Task: estimate the PBEsol result for elemental silver [Fm-3m] (remark: doubtful).
Answer: density of states within about 0.4 eV of the Fermi energy 0.325 states/eV per atom

Task: estimate the HSE06 result for Ba2Pd4Sn3Bi [P-4m2].
Answer: density of states within about 0.4 eV of the Fermi energy 0.392 states/eV per atom